LDA gives S₂Te (P3̄m1, trigonal) (remark: doubtful: it includes the strain energy of another functional's geometry) a ΔE (vs. P212121 phase) of -174.5 meV atom⁻¹.